Simulation summary

TaCo3Al2 (space group P4/mmm, tetragonal) by hybrid DFT (HSE06) -> mean density of states in a window of roughly ±0.4 eV centred on EF 0.336 states/eV per atom
InAlSe2 (space group P-1), (010) surface, 15.1 Å film by HISS -> theoretical bandgap energy 1.50 eV
MgPdF6 (space group R-3, rhombohedral), (10-10)-oriented surface, film 4.3 angstroms in thickness by hybrid DFT (HSE06) -> ionization potential (IP) 9.30 eV
Ti2Pd, (101) film, about 12 Å thick by WC -> mean density of states in a window of roughly ±0.2 eV centred on EF 0.990 states/eV per atom
CGeSi3 (space group Imm2, orthorhombic) by rVV10 -> mean density of states in a window of roughly ±0.4 eV centred on EF 0.065 states/eV per atom
Nb3W3Al2 (space group R32, rhombohedral) by rev-vdW-DF2 (remark: doubtful: it includes the strain energy of another functional's geometry) -> E_f -0.08 eV/atom
HfZr2Co3 (space group P-3m1), (10-10) surface, 11.5 Å film by DFT (r2SCAN) (remark: doubtful) -> net magnetic moment μ 0.43 Bohr magnetons per atom
In6AlP3As4 (space group Cm), S substituting for As (site 4 of 4), 1 in 12 by hybrid DFT (HSE06) -> substitutional energy -1.34 eV
Sn3Si3N8 (space group Cc) by hybrid DFT (HSE06) (remark: doubtful) -> reciprocal of the direction-averaged inverse hole effective mass 1.405 m₀
tetragonal SrTiO3 (space group I4/mcm, tetragonal), Mg_{Ti} center, 1 of 8 replaced by r2SCAN+D3(BJ)-ATM -> substitutional energy 6.54 eV
WRu2Ga (space group P4/mmm, tetragonal), (1 1 0)-oriented surface, film 8.4 angstroms in thickness by DFT (LDA) -> mean density of states in a window of roughly ±0.2 eV centred on EF 0.757 states/eV per atom
NbNi3 (space group R-3m, rhombohedral), (0001)-oriented surface, film 6.4 angstroms in thickness by DFT-PBEsol -> work function φ 4.92 eV